Crystal; Symmetry; Case; experiment; Theory; Result
akermanite Ca2MgO7Si2; -; temperature: 1600; -; PET-MAD, by classical dynamics at 300 K; linear thermal expansion coefficient at 300 K from molecular dynamics with a universal interatomic potential 12.2 ×10⁻⁶ K⁻¹
ordered Sc0.25Ga0.75N; P3m1; -; -; r²SCAN; E_f -0.9 eV atom⁻¹
monoclinic Ga2S3; -; -; Ga2S3 (γ, F-43m): electronic permittivity 5.8 (298 K, infrared reflectivity); r²SCAN; high-frequency dielectric constant 5.57
LiLuO2; I41/amd; -; -; r²SCAN; atomic volume 12 Å3/atom